Computed values

compound	space group	case	functional	remark	result
m-HfO<sub>2</sub>	-	Ca<sub>Hf</sub>, charge -1, spin 1/2, about C1 symmetry, nucleus: O with 3 Hf at 2.04 to 2.16 Å, 2.65 Å from the atom with the most spin	r2SCAN on HSE06 geometries	this charge is never the stable one	¹⁷O quadrupole coupling constant -1.64 MHz; N↑ − N↓ in the atom's Voronoi cell 0.098 electrons
rutile O<sub>2</sub>Ti	P4<sub>2</sub>/mnm	(F<sub>O</sub>–F<sub>O</sub>) defect complex, charge +1, spin 1/2, about C1 symmetry, nucleus: O with 3 Ti at 1.88 to 2.03 Å, 2.03 Å from the atom with the most spin	r2SCAN on HSE06 geometries	this charge is never the stable one; the sign means little, as η is near 1	¹⁷O quadrupole coupling constant 1.13 MHz
θ-Al2O3	C2/m	Mg on Al's site next to Mg on Al's site, charge 0, spin 1, on the Al site with 6 O at a mean 1.93 Å and the Al site with 6 O at a mean 1.93 Å, about Ci symmetry, nucleus: O with 3 Al at 1.77 to 1.88 Å, 2.61 Å from the atom with the most spin, mean of 2 alike	r2SCAN on HSE06 geometries	-	¹⁷O quadrupole coupling constant 3.29 MHz; N↑ − N↓ in the atom's Voronoi cell 0.067 electrons
rock-salt MgO	-	substitutional vanadium impurity at the magnesium site, charge +2, spin 1/2, about D4h symmetry, nucleus: O with 1 V at 1.99 Å and 5 Mg at 2.13 to 2.27 Å, 1.99 Å from the atom with the most spin, mean of 4 alike	r2SCAN on HSE06 geometries	-	¹⁷O quadrupole coupling constant -2.00 MHz; N↑ − N↓ in the atom's Voronoi cell 0.024 electrons
monoclinic ZrO2	P21/c	C on O's site next to Nb on Zr's site, charge -2, spin 1/2, on the O site with 4 Zr at a mean 2.21 Å, about C1 symmetry, nucleus: O with 2 Zr at 2.03 to 2.12 Å and 1 Nb at 2.11 Å, 2.11 Å from the atom with the most spin	r2SCAN on HSE06 geometries	-	¹⁷O quadrupole coupling constant -1.04 MHz; N↑ − N↓ in the atom's Voronoi cell 0.026 electrons
ordered Hf<sub>0.5</sub>Zr<sub>0.5</sub>O<sub>2</sub>	Pc	(Y<sub>Zr</sub>–V<sub>O</sub>) defect complex, polar orthorhombic phase, Hf and Zr in alternate (001) planes, charge 0, spin 1/2, on the O site with 1 Hf and 2 Zr at a mean 2.11 Å, about C1 symmetry, nucleus: O with 2 Hf at 2.04 to 2.13 Å and 1 Zr at 2.17 Å, 2.13 Å from the atom with the most spin	r2SCAN on HSE06 geometries	-	¹⁷O quadrupole coupling constant 2.15 MHz; N↑ − N↓ in the atom's Voronoi cell 0.034 electrons
cubic Y2O3	Ia-3	Ge on Y's site next to Ge on Y's site, charge +1, spin 1/2, on the Y site with 6 O at a mean 2.28 Å and the Y site with 6 O at a mean 2.28 Å, about C1 symmetry, nucleus: O with 1 Ge at 1.85 Å and 3 Y at 2.36 to 2.47 Å, 1.85 Å from the atom with the most spin	r2SCAN on HSE06 geometries	this charge is never the stable one	¹⁷O quadrupole coupling constant -4.87 MHz; N↑ − N↓ in the atom's Voronoi cell 0.059 electrons
β-Ga2O3	C2/m	Re on Ga's site, charge +1, spin 3/2, on the Ga site with 6 O at a mean 2.00 Å, about Cs symmetry, nucleus: O with 2 Ga at 1.86 to 1.98 Å and 1 Re at 2.00 Å, 2.0 Å from the atom with the most spin, mean of 2 alike	r2SCAN on HSE06 geometries	-	¹⁷O quadrupole coupling constant 4.94 MHz; N↑ − N↓ in the atom's Voronoi cell 0.123 electrons